First-principles data

crystal, symmetry, method, remark, maximum zone-center phonon frequency (no LO-TO splitting) [cm-1]
rhombohedral SrCaBr2, "R-3m, rhombohedral", DFT (r2SCAN), without LO-TO splitting, 153